Computed values

CaPd₂P₄ (I4/mmm) / revTPSS (remark: doubtful: it includes the strain energy of another functional's geometry) / formation energy: -0.5 eV/atom